monoclinic ordered Mg₀.₅Cd₀.₅S₂C₂N₂ [P2₁] was studied in r2SCAN, where its r2SCAN high-frequency relative permittivity equals 2.29.
Within r2SCAN+rVV10, tetragonal lead tetrafluoride [I4₁/amd] is found to have a shear elastic modulus of 31.4 GPa and a Young's modulus E of 81.6 GPa.
hexagonal Re₃Pt [P6₃/mmc] was studied in phonons alone in PBEsol, at 300 K, where its 300 K mean free path of conduction electrons equals 22.9 nm.
Within r2SCAN+rVV10, hexagonal Rb₆HgSe₄ [P6₃mc] is found to have an average volume per atom of 36.7 Å³/atom.
Within HSE06, tetragonal NH₄CuCl₂ [I-4] is found to have a theoretical minimum vertical gap between the valence and conduction bands of 3.66 eV.
Within r2SCAN, rhombohedral NaCa₃Rh₃H₁₂ [R-3m] is found to have a net magnetic moment μ of 0.00 μB/atom.
Within r2SCAN, triclinic Sc₁₆O₂₁ [P-1] is found to have an average volume per atom of 12.9 Å³/atom.
Within r2SCAN+rVV10, trigonal ordered MnI₁.₅Br₀.₅ [P3m1] is found to have an enthalpy of formation of -0.90 eV per atom.